Relaxed structures from a DFT study of Sn on Si's site next to interstitial C in Si (Fd-3m)

They can include metastable forms and reference structures, such as a clean host or a free molecule. Learned potentials proposed many of the starting structures, and made any amorphous part.

A periodic cell (CSi215Sn), relaxed in HSE06:
217
Lattice="16.3327 0 0 0 0 16.3327 0 -16.3327 0" pbc="T T T"
Si 0.673 -15.66 0.696
Si 6.143 -15.654 0.701
Si 11.564 -15.655 0.682
Si 3.411 -12.923 0.696
Si 8.879 -12.92 0.692
Si 14.284 -12.93 0.686
Si 0.68 -10.201 0.686
Si 6.141 -10.181 0.697
Si 11.569 -10.205 0.671
Si 3.406 -7.481 0.682
Si 8.849 -7.483 0.681
Si 14.288 -7.486 0.671
Si 0.67 -4.796 0.692
Si 6.127 -4.768 0.678
Si 11.566 -4.766 0.681
Si 3.404 -2.06 0.701
Si 14.264 -2.058 0.697
Si 8.851 -2.044 0.678
Si 4.773 -14.289 2.046
Si 10.215 -14.291 2.039
Si 15.644 -14.29 2.044
Si 2.04 -11.561 2.044
Si 7.505 -11.557 2.036
Si 12.92 -11.565 2.037
Si 4.773 -8.824 2.04
Si 10.21 -8.846 2.039
Si 15.648 -8.837 2.037
Si 2.041 -6.132 2.039
Si 7.487 -6.123 2.043
Si 12.929 -6.127 2.039
Si 10.207 -3.404 2.043
Si 15.64 -3.422 2.036
Si 2.04 -0.69 2.046
Si 12.907 -0.69 2.04
Si 4.77 -3.417 2.05
Si 7.501 -0.687 2.05
Si 3.401 -15.651 3.395
Si 8.865 -15.651 3.398
Si 14.265 -15.655 3.379
Si 0.675 -12.925 3.396
Si 6.142 -12.918 3.385
Si 11.55 -12.923 3.39
Si 3.406 -10.182 3.379
Si 8.852 -10.2 3.41
Si 14.281 -10.198 3.387
Si 0.674 -7.467 3.39
Si 6.128 -7.478 3.411
Si 11.567 -7.484 3.401
Si 3.402 -4.782 3.398
Si 8.845 -4.762 3.404
Si 14.283 -4.769 3.41
Si 0.668 -2.059 3.385
Si 6.133 -2.049 3.399
Si 11.561 -2.045 3.411
Si 2.039 -14.288 4.749
Si 7.508 -14.281 4.738
Si 12.892 -14.294 4.726
Si 15.639 -11.556 4.739
Si 4.778 -11.537 4.716
Si 2.045 -8.809 4.726
Si 2.031 -3.425 4.738
Si 4.767 -0.683 4.742
Si 15.62 -0.695 4.716
Si 10.207 -11.564 4.77
Si 7.489 -8.84 4.769
Si 12.927 -8.844 4.762
Si 4.762 -6.129 4.771
Si 10.206 -6.123 4.763
Si 15.647 -6.124 4.77
Si 7.486 -3.403 4.769
Si 12.923 -3.405 4.769
Si 10.212 -0.679 4.771
Si 0.628 -15.663 6.057
Si 6.151 -15.65 6.072
Si 11.572 -15.651 6.132
Si 3.414 -12.877 6.057
Si 8.847 -12.928 6.129
Si 14.23 -12.917 6.051
Si 6.125 -10.205 6.121
Si 11.568 -10.201 6.129
Si 0.667 -10.147 6.051
Si 3.401 -7.489 6.132
Si 8.847 -7.478 6.129
Si 14.284 -7.485 6.128
Si 0.679 -4.764 6.129
Si 6.122 -4.767 6.124
Si 11.561 -4.764 6.129
Si 3.4 -2.068 6.072
Si 8.85 -2.039 6.124
Si 14.288 -2.041 6.121
Si 15.57 -14.282 7.373
Si 4.816 -14.235 7.375
Si 2.032 -11.487 7.373
Si 1.985 -0.733 7.375
Si 10.209 -14.289 7.491
Si 7.481 -11.567 7.49
Si 12.931 -11.57 7.475
Si 4.76 -8.859 7.495
Si 10.206 -8.841 7.485
Si 15.653 -8.848 7.475
Si 2.039 -6.126 7.491
Si 7.482 -6.121 7.49
Si 12.924 -6.123 7.485
Si 4.747 -3.407 7.465
Si 10.204 -3.399 7.49
Si 15.65 -3.398 7.49
Si 7.49 -0.663 7.465
Si 12.942 -0.677 7.495
Si 3.106 -15.356 8.472
Si 0.709 -12.959 8.583
Si 14.311 -15.631 8.838
Si 6.119 -12.937 8.847
Si 11.578 -12.928 8.847
Si 14.342 -10.259 8.84
Si 3.381 -10.228 8.838
Si 8.849 -10.206 8.846
Si 0.678 -7.495 8.847
Si 6.123 -7.489 8.847
Si 11.578 -7.495 8.848
Si 14.289 -4.766 8.846
Si 0.687 -2.036 8.847
Si 6.092 -2.009 8.784
Si 11.572 -2.04 8.847
Si 8.843 -15.648 8.853
Si 3.399 -4.76 8.853
Si 8.829 -4.746 8.853
C 1.923 -14.173 9.095
Si 7.515 -14.255 10.218
Si 12.94 -14.293 10.206
Si 15.752 -11.668 10.151
Si 4.744 -11.594 10.207
Si 10.227 -11.555 10.205
Si 2.044 -8.857 10.206
Si 7.484 -8.851 10.21
Si 12.96 -8.877 10.19
Si 4.762 -6.126 10.207
Si 10.205 -6.122 10.202
Si 15.638 -6.144 10.205
Si 2.005 -3.432 10.218
Si 7.445 -3.362 10.198
Si 12.934 -3.401 10.21
Si 10.209 -0.679 10.207
Si 15.677 -0.661 10.207
Sn 4.539 -0.456 10.219
Si 2.207 -14.456 10.782
Si 11.575 -15.651 11.566
Si 14.334 -12.951 11.551
Si 8.874 -12.905 11.571
Si 0.701 -10.251 11.551
Si 6.117 -10.222 11.563
Si 11.594 -10.21 11.564
Si 3.402 -7.492 11.566
Si 8.85 -7.488 11.565
Si 14.293 -7.511 11.564
Si 0.655 -4.791 11.571
Si 6.118 -4.757 11.564
Si 11.571 -4.767 11.565
Si 8.84 -2.035 11.564
Si 14.305 -2.034 11.563
Si 6.207 -15.533 11.682
Si 3.283 -2.124 11.682
Si 0.637 -15.804 11.792
Si 3.554 -12.886 11.792
Si 10.217 -14.29 12.928
Si 7.494 -11.564 12.936
Si 12.961 -11.583 12.911
Si 15.666 -8.878 12.911
Si 4.767 -8.849 12.927
Si 10.222 -8.847 12.92
Si 2.04 -6.134 12.928
Si 7.489 -6.12 12.921
Si 12.93 -6.139 12.92
Si 10.203 -3.406 12.921
Si 15.647 -3.411 12.936
Si 12.933 -0.683 12.927
Si 15.635 -14.291 12.997
Si 2.041 -11.552 12.997
Si 4.761 -3.422 12.955
Si 7.505 -0.678 12.955
Si 4.868 -14.268 13.114
Si 2.019 -0.785 13.114
Si 14.27 -15.666 14.322
Si 8.866 -15.649 14.305
Si 0.685 -12.934 14.333
Si 11.586 -12.93 14.279
Si 3.417 -10.187 14.322
Si 8.858 -10.2 14.283
Si 14.298 -10.215 14.285
Si 0.681 -7.503 14.279
Si 6.13 -7.485 14.282
Si 11.57 -7.487 14.288
Si 3.399 -4.783 14.305
Si 8.848 -4.765 14.288
Si 14.283 -4.775 14.283
Si 6.124 -2.041 14.298
Si 11.568 -2.047 14.282
Si 3.42 -15.669 14.353
Si 6.198 -12.885 14.401
Si 0.635 -2.115 14.401
Si 10.221 -11.567 15.637
Si 7.496 -8.84 15.645
Si 12.933 -8.85 15.643
Si 15.65 -6.138 15.637
Si 12.923 -3.413 15.645
Si 2.047 -14.297 15.685
Si 7.532 -14.294 15.699
Si 12.92 -14.291 15.664
Si 15.647 -11.564 15.668
Si 4.776 -11.541 15.694
Si 2.041 -8.837 15.664
Si 4.768 -6.135 15.653
Si 10.209 -6.126 15.65
Si 2.044 -3.449 15.699
Si 7.488 -3.405 15.651
Si 4.781 -0.698 15.692
Si 10.218 -0.685 15.653
Si 15.624 -0.693 15.694

A periodic cell (CSi215Sn), relaxed in HSE06:
217
Lattice="16.3327 0 0 0 0 16.3327 0 -16.3327 0" pbc="T T T"
Si 11.864 -15.947 0.307
Si 14.261 -2.012 0.417
Si 8.879 -12.962 0.618
Si 0.661 -15.673 0.673
Si 6.128 -15.656 0.687
Si 3.399 -12.932 0.682
Si 14.284 -12.935 0.681
Si 0.683 -10.205 0.68
Si 6.142 -10.225 0.687
Si 11.573 -10.211 0.687
Si 3.393 -7.476 0.682
Si 8.848 -7.482 0.682
Si 14.293 -7.477 0.681
Si 6.122 -4.766 0.68
Si 0.629 -4.712 0.675
Si 11.59 -4.744 0.673
Si 3.394 -2.043 0.681
Si 8.852 -2.035 0.681
C 13.048 -0.798 0.929
Si 4.762 -14.293 2.041
Si 15.627 -14.311 2.041
Si 2.037 -11.571 2.044
Si 7.525 -11.609 2.033
Si 4.766 -8.849 2.037
Si 10.21 -8.845 2.041
Si 15.666 -8.828 2.039
Si 2.011 -6.094 2.024
Si 7.487 -6.12 2.044
Si 12.928 -6.115 2.04
Si 4.745 -3.417 2.039
Si 10.227 -3.378 2.041
Si 15.552 -3.303 1.986
Si 2.031 -0.678 2.04
Sn 10.431 -14.514 2.053
Si 12.966 -11.54 2.052
Si 7.457 -0.717 2.052
Si 12.766 -0.517 2.617
Si 3.397 -15.653 3.4
Si 0.667 -12.938 3.397
Si 6.132 -12.937 3.398
Si 3.4 -10.204 3.399
Si 8.854 -10.215 3.398
Si 14.316 -10.181 3.406
Si 0.678 -7.461 3.398
Si 6.121 -7.484 3.399
Si 11.569 -7.48 3.4
Si 3.378 -4.762 3.398
Si 8.855 -4.75 3.397
Si 14.27 -4.72 3.385
Si 6.097 -2.067 3.406
Si 0.637 -2.021 3.385
Si 8.764 -15.771 3.516
Si 11.688 -12.847 3.516
Si 14.335 -15.5 3.626
Si 11.417 -2.086 3.626
Si 15.638 -6.094 4.746
Si 2.01 -3.388 4.746
Si 2.039 -14.288 4.761
Si 7.466 -14.293 4.789
Si 4.768 -11.566 4.755
Si 15.657 -11.561 4.77
Si 10.21 -11.549 4.789
Si 7.483 -8.852 4.755
Si 2.041 -8.833 4.755
Si 12.931 -8.838 4.762
Si 4.749 -6.124 4.755
Si 10.205 -6.122 4.761
Si 7.477 -3.408 4.77
Si 12.93 -3.42 4.832
Si 4.754 -0.682 4.762
Si 15.669 -0.68 4.832
Si 12.952 -14.187 4.948
Si 10.104 -0.703 4.948
Si 6.105 -15.655 6.14
Si 3.403 -12.924 6.116
Si 8.848 -12.931 6.132
Si 0.689 -10.196 6.118
Si 6.123 -10.207 6.122
Si 11.572 -10.188 6.14
Si 3.401 -7.485 6.123
Si 8.841 -7.487 6.116
Si 14.29 -7.469 6.113
Si 0.673 -4.756 6.119
Si 6.113 -4.772 6.118
Si 3.385 -2.041 6.113
Si 0.702 -15.638 6.157
Si 11.551 -15.635 6.188
Si 14.336 -12.857 6.235
Si 11.554 -4.785 6.157
Si 8.774 -2.087 6.235
Si 14.287 -2.037 6.168
Si 4.753 -14.286 7.487
Si 10.19 -14.274 7.527
Si 15.68 -14.279 7.528
Si 2.049 -11.559 7.479
Si 7.483 -11.566 7.485
Si 12.927 -11.523 7.533
Si 4.763 -8.846 7.484
Si 10.203 -8.837 7.487
Si 15.654 -8.834 7.471
Si 2.038 -6.122 7.477
Si 7.476 -6.132 7.479
Si 12.93 -6.135 7.499
Si 4.75 -3.404 7.471
Si 10.195 -3.431 7.528
Si 15.657 -3.408 7.502
Si 2.051 -0.681 7.499
Si 7.44 -0.678 7.533
Si 12.924 -0.675 7.519
Si 3.408 -15.649 8.849
Si 6.12 -12.928 8.845
Si 3.405 -10.206 8.848
Si 8.844 -10.203 8.845
Si 0.683 -7.485 8.838
Si 6.122 -7.489 8.848
Si 11.566 -7.491 8.849
Si 3.402 -4.767 8.838
Si 8.828 -15.651 8.868
Si 14.298 -15.644 8.863
Si 0.708 -12.914 8.864
Si 11.567 -12.911 8.868
Si 14.301 -10.175 8.859
Si 8.83 -4.791 8.864
Si 14.291 -4.77 8.853
Si 6.092 -2.052 8.859
Si 0.687 -2.042 8.853
Si 11.561 -2.049 8.864
Si 2.064 -14.282 10.207
Si 7.471 -14.285 10.217
Si 12.931 -14.281 10.213
Si 4.765 -11.567 10.21
Si 10.201 -11.554 10.217
Si 15.664 -11.549 10.203
Si 2.042 -8.845 10.206
Si 7.484 -8.848 10.21
Si 12.93 -8.84 10.206
Si 4.761 -6.126 10.206
Si 10.199 -6.147 10.207
Si 15.656 -6.134 10.204
Si 2.051 -3.407 10.204
Si 7.466 -3.414 10.203
Si 12.931 -3.41 10.211
Si 4.757 -0.681 10.206
Si 10.198 -0.682 10.213
Si 15.66 -0.682 10.21
Si 0.707 -15.649 11.546
Si 11.566 -4.79 11.546
Si 6.106 -15.653 11.565
Si 11.57 -15.654 11.562
Si 3.411 -12.927 11.578
Si 8.839 -12.922 11.566
Si 14.303 -12.913 11.552
Si 0.688 -10.203 11.577
Si 6.126 -10.209 11.571
Si 11.569 -10.19 11.565
Si 3.404 -7.487 11.568
Si 8.844 -7.494 11.578
Si 14.298 -7.505 11.557
Si 0.69 -4.773 11.554
Si 6.119 -4.772 11.577
Si 8.829 -2.053 11.552
Si 3.421 -2.048 11.557
Si 14.296 -2.047 11.563
Si 4.759 -14.292 12.938
Si 10.205 -14.288 12.909
Si 15.684 -14.276 12.883
Si 2.048 -11.566 12.936
Si 7.485 -11.568 12.936
Si 12.94 -11.546 12.905
Si 4.765 -8.849 12.93
Si 10.209 -8.842 12.938
Si 15.657 -8.847 12.937
Si 12.927 -6.162 12.893
Si 2.044 -6.127 12.929
Si 7.483 -6.132 12.936
Si 4.764 -3.407 12.937
Si 10.193 -3.434 12.883
Si 15.665 -3.415 12.906
Si 2.079 -0.677 12.893
Si 7.463 -0.69 12.905
Si 12.933 -0.683 12.916
Si 8.821 -15.654 14.24
Si 14.344 -15.641 14.224
Si 11.571 -12.904 14.239
Si 14.304 -4.824 14.218
Si 0.741 -2.054 14.218
Si 11.557 -2.094 14.224
Si 3.399 -15.654 14.299
Si 0.683 -12.93 14.288
Si 6.121 -12.932 14.291
Si 3.411 -10.208 14.296
Si 8.849 -10.204 14.291
Si 14.293 -10.208 14.296
Si 0.688 -7.486 14.296
Si 6.124 -7.494 14.296
Si 11.57 -7.482 14.299
Si 3.403 -4.771 14.296
Si 8.847 -4.766 14.288
Si 6.124 -2.043 14.296
Si 12.986 -14.238 15.541
Si 12.939 -3.484 15.54
Si 10.155 -0.736 15.542
Si 15.733 -0.689 15.54
Si 7.481 -14.308 15.632
Si 10.224 -11.564 15.632
Si 15.651 -6.123 15.642
Si 2.04 -3.401 15.642
Si 2.029 -14.294 15.662
Si 4.767 -11.573 15.657
Si 15.654 -11.573 15.657
Si 7.489 -8.851 15.657
Si 2.047 -8.848 15.652
Si 12.932 -8.846 15.658
Si 4.765 -6.13 15.652
Si 10.211 -6.112 15.661
Si 7.49 -3.404 15.657
Si 4.763 -0.682 15.658
